Q: What does r²SCAN+rVV10 give for the (130) surface of Cs2ORb2 (space group Pbam) (remark: perhaps lowered by a distortion)?
A: The surface energy is 0.14 J/m².

Task: estimate the r²SCAN+rVV10 result for the (101) surface of MgGa2Te4 (space group I-4).
Answer: surface energy 0.55 J/m²

Q: What does DFT-r2SCAN give for the (011) surface of BaCuSiTe3 (space group Pc)?
A: The surface energy is 0.23 J/m².

Q: What does r²SCAN+rVV10 give for the (011) surface of K2PdS2 (space group Immm)?
A: The surface energy is 0.43 J/m².

Q: What does DFT-r2SCAN give for the (111) surface of Sc5Co2 (space group C2/c) (no spin)?
A: The surface energy is 1.27 J/m².

Task: estimate the r²SCAN+rVV10 result for the (01-15) surface of GaPSZn (space group R3m) (remark: may be polar).
Answer: surface energy 1.15 J/m²

Q: What does DFT-r2SCAN give for the (210) surface of KBaGdWO6 (space group F-43m)?
A: The surface energy is 1.17 J/m².

Task: estimate the DFT-r2SCAN result for the (001) surface of O6SrV2 (space group Pnma).
Answer: surface energy 0.54 J/m²

Task: estimate the r²SCAN+rVV10 result for the (101) surface of Mg2Sn2As3P (space group C2).
Answer: surface energy 0.83 J/m²

Task: estimate the r²SCAN+rVV10 result for the (010) surface of Zn3MoN4 (space group Pmn21).
Answer: surface energy 1.18 J/m²

Task: estimate the r²SCAN+rVV10 result for the (01-13) surface of FLi2N2Ta (space group P-3m1).
Answer: surface energy 1.07 J/m²

Task: estimate the DFT-r2SCAN result for the (023) surface of BeCNb3 (space group Cmcm).
Answer: surface energy 2.78 J/m²